r2SCAN on HSE06 geometries predicts that a silver–vacancy defect pair (Ag_{Zn}–Vac_{O}) in wurtzite zinc oxide in P63mc (charge 0, spin 1/2, about Cs symmetry, nucleus: O with 4 Zn at 1.95 to 1.99 Å, 3.49 Å from the atom with the most spin, mean of 2 alike) (remark: this charge is never the stable one; in a test radical the isotropic part was over 25% off the all-electron value) has a ¹⁷O Fermi contact term of -15.2 MHz and a ¹⁷O anisotropic HFCC A_aniso (A∥ = A_iso + 2A_aniso) of -5.29 MHz.

PBE0-D3(BJ) on r2SCAN+rVV10 geometries gives the reaction Si-Si + HBr → Si-Br + H-Si of one molecule with one Si-Si bond in amorphous Si:H at 10 at.% H concentration (cell composition H12Si108) (for cleavage of one 2.43 Å bond selected for a low saddle-point energy, between the attacked Si (bonded to 4 Si) and the leaving Si (bonded to 4 Si, at 94°, 104° and 126° to the bond)) (remark: barely checked against measurements; a learned potential made the glass; some cells of the glass have a lower form; probably about 0.2 eV too low, to judge by coupled cluster on molecules) a barrier height ΔE‡ relative to the infinitely separated molecule and glass of -0.07 eV.

rev-vdW-DF2 gives the band of the Si-C stretch of CH bonded to two C and Si (mixed with the motion of the slab's own bonds; one mode per cell) at the reacting site after the step Si-H* + CoCp2 → Si-C5H5* + CoH(C5H5) on Si(100)-(2×1) with the dangling bond of each dimer atom saturated by H (slab model with a cell area of 1.2 nm²) (remark: the product may have lower forms) an avg. bond length (stretching bonds) of 1.942 angstrom.

optB88-vdW//rev-vdW-DF2 predicts that SiH3F* dissociation to SiH3* + F* on the CoSi2(110) surface exposing both Co and Si (remark: the same calculation in rev-vdW-DF2 missed its lab check; it probably has a faster way to split; only an estimate, as no saddle converged; a reactant or product has no intact minimum) has a transition-state energy relative to the gas-phase reactant of -0.27 eV.

DFT (r2SCAN) gives a Zn atom (bonded to 4 O; 2.90 Å from the defect) (the lower in coupling of 2 such) at interstitial H (charge -1; as H on metal; nearest metals Zn at 1.6 Å, Zn at 1.8 Å, Ga at 2.8 Å, Zn at 2.9 Å and Zn at 2.9 Å) in amorphous oxide of Ga and Zn in the atomic ratio 1:1 (remark: such values missed their lab check; a learned potential made the glass; usually not the lowest form at this charge) a ⁶⁷Zn quadrupolar coupling constant C_Q of -17.9 MHz and an electric-field-gradient (EFG) asymmetry η of 0.76.

DFT (r2SCAN) gives a zirconium–oxygen defect pair (Zr_{Si}–O_{i}) in α-quartz silica (M_tot = 1 μ_B at q = +1, M_tot = 0 μ_B at q = 0) (remark: it has rearranged away from the named sites; from an extrapolated curve; such values missed their lab check) an E_rel (q = +1, from the q = 0 geometry) of 1.44 eV.

vdW-DF2 gives SiH3(NMe2) adsorbed on Pt(111), with a quarter layer of O in fcc hollows (2×2) (coverage 0.94 per nm², reacted: split into SiC2H8N (on O and Pt) and OH (with O from the surface, unbound), 2 Si-H bonds opened and 1 N-H bond formed) (remark: not checked against measurements; other products may be lower) a reactive adsorption energy relative to the gas-phase molecule (negative = exothermic) of -4.20 eV.

optB88-vdW//rev-vdW-DF2 predicts that the reaction H2* → 2 H* on Al-terminated γ-TiAl(110) precovered with 11.0 Cl per nm² (periodic surface cell of 1.37 square nanometres) (remark: the same calculation in rev-vdW-DF2 missed its lab check on clean surfaces' barriers; the surface itself rearranges; the layer rearranges into a lower form than its reference; the layer has a lower arrangement that the search missed; the barrier may be too high, as the path starts above the reactants' lowest state; counts from the reactant's rearranged layer; the top may be too high, as its layer is in a higher form than the reactant's; may include a further rebuilding of the surface; the layer is metastable; the saddle is mainly another motion than the bond's breaking) has an activation energy from the adsorbed reactant of 1.77 eV.

hybrid DFT (HSE06) gives interstitial H in orthorhombic Sb2Se3 in Pnma (remark: a lower state may be missing) a q_max (stable charge states) of 1 e and a minimum stable charge q_min of -1 e.

RPBE//r2SCAN+rVV10 gives the etch step CF4(g) → CF3 (on 1 C) + F (on 1 C) (CF4 breaking its C-F bond) on clean diamond(100)-(2×1) surface with symmetric dimers (lateral cell size: 1.01 nm²) (remark: not checked against measurements; its electronic state is in doubt; r2SCAN+rVV10's magnetism here may be an artefact) a ΔE_ads prior to reaction (< 0 when bound) of 0.14 eV and a reaction energy ΔEr (product relative to isolated reactants) of -0.96 eV.

DFT (r2SCAN) predicts that the (100) surface of CdTe in F-43m (19.7 Å slab, relaxed in the 1×1 cell, cut between atomic planes 1.64 Å apart, with Te outermost on one side and Cd on the other, on the side cut with Cd outermost, for the Cd atom 2.05 Å below the outermost atom) (remark: the clean faces are a reconstruction, which may need heat to form; may depend on the slab's thickness) has an out-of-plane displacement Δz from the bulk site (positive outward) of 0.05 angstrom, an in-plane shift Δr∥ from the bulk lattice site of 0.05 angstrom, a q_Bader of 0.55 e, a shortest Cd-Te interatomic distance of 2.837 angstrom and a magnetic moment on the atom of 0.00 μ_B.

a mean-field microkinetic model on optB88-vdW//rev-vdW-DF2 (worse than guessing on published processes) predicts that thermal ALD of ZrAl3 on Al-terminated D023-ZrAl3(110) from Zr(CH3O)(MeCp)2(CH3), then Al(CH3)3, then H2 (doses: 10 Pa for 2 s then 100 Pa for 10 s then 100 Pa for 10 s, with 5 s purges) (remark: this model missed its lab check; the model has no sink for the precursor's carbon, so any that stays limits growth; the cycles deposit an excess of the co-reactant's metal, with solid C favoured; the co-reactant alone keeps depositing its own metal) has a net Al loading per cycle at T = 400 °C of 2.6 atoms/nm² and a net Zr loading per cycle at T = 400 °C of 0.00 atoms/nm².